DFT results

HfF4(-111) facet, reaction HfH4* → Hf vacancy + HfH4(g) at a top Hf atom (originally bonded to 6 F), 1.78 nm² surface cell; HSE06-D3(BJ)//r2SCAN+rVV10 (remark: not checked against measurements); desorption energy of the volatile etch product 4.04 eV
MnCl2(10-14), reaction Mn(dmpe)* + 2 Cl* → Mn vacancy + MnCl2(dmpe)(g) (dmpe = 1,2-bis(dimethylphosphino)ethane) at a top Mn atom (originally bonded to 5 Cl), 1.58 nm² cell; RPBE//r2SCAN+rVV10 (remark: not checked against measurements); desorption energy of the volatile etch product 0.45 eV
alpha-AlF3 (01-12), 6-fold coordinated site, reaction Al(en)* + 3 F* → Al vacancy + AlF3(en)(g) (en = ethylenediamine) at a top Al atom (originally bonded to 6 F), 1.92 nm² surface cell; RPBE//r2SCAN+rVV10 (remark: not checked against measurements); desorption energy of the volatile etch product 4.05 eV
fluorinated anatase TiO2(101) with an F coverage of 10.3 nm⁻², reaction Ti(NMe2)3* + F* → Ti vacancy + TiF(NMe2)3(g) at a top Ti atom (originally bonded to 4 O and 2 F), 1.16 nm² surface cell; HSE06-D3(BJ)//r2SCAN+rVV10 (remark: not checked against measurements; a state may be metastable); desorption energy of the volatile etch product 3.14 eV